Computed values

| Crystal | Symmetry | Method | Result |
|---|---|---|---|
| Ruddlesden-Popper Ba2ZrO4 | I4/mmm | OFR2 | calculated smallest valence-to-conduction band gap at the same k-point 3.284 eV |
| TiNbPb2As2 | P4mm | PET-OMAD-S (machine-learned potential) | volume per atom 21 A^3/atom |